Computed values

We ran DFT (PBEsol) on HfGeSi2O8 (P3m1) (pressure: 3 GPa) and found that its directional harmonic mean hole mass ⟨1/mh*⟩⁻¹ is 1.710 m_e.